Computed values

compound; space group; system; functional; remark; formation enthalpy [eV atom⁻¹]
Sn2GeSe6; -; ultrathin sheet; PET-MAD-S 1.6 (machine-learned potential); -; -0.29
WVS4; C2/m; sheet, 1 layer; PBE+D3(BJ); -; -0.86
Zr6C5N; P-31m; -; MACE-MPA-0 (machine-learned potential); -; -0.91
ZrHfSe3Te; Pm; ultrathin sheet, 1-layer; PET-OMAD-S (machine-learned potential); doubtful: it includes the strain energy of another functional's geometry; -1.19